Q: What does r²SCAN+rVV10 give for the reaction Zn-O + HBr → Zn-Br + H-O of one molecule with one Zn-O bond in amorphous InGaZnO<sub>4</sub> network (at one 1.92 Å bond picked for a low transition state, with the attacked Zn bonded to 4 O, and the leaving O to 2 Ga and 1 Zn at angles of 122° and 123° to the bond, in the product) (remark: a learned potential made the glass; other bonds change too; the molecule falls apart with no barrier; the attacked bond doesn't fully break)?
A: The distance from the attacked Zn to the leaving O is 2.26 Å, the distance from the attacked Zn to the molecule's Br is 2.39 Å, the distance from the molecule's Br to the transferred H is 2.95 Å and the distance from the leaving O to the transferred H is 1.06 Å.